Q: What does MACE-MPA-0 (machine-learned potential) give for a neutral Ge vacancy (next to 1 Si and 3 Sn) in SnSi2Ge3 (space group #156) (24-atom cell, μi = μi(pure element))?
A: The defect formation energy is 0.69 eV.

Q: What does PBE+D3(BJ) give for a neutral Si vacancy (site 2 of 3) in Si5C3Ge2 (space group Cm) (30-atom cell, from the pure elements) (remark: doubtful: it includes the strain energy of another functional's geometry)?
A: The defect formation energy is 0.13 eV.